compound & space group & theory & remark & ΔE_mix vs. P4/mmm Zr2InAl and P4/mmm Zr2InGa [meV per atom] \\
\hline
Zr4In2AlGa & P4/mmm & r²SCAN-L & doubtful: it includes the strain energy of another functional's geometry & 4.067 \\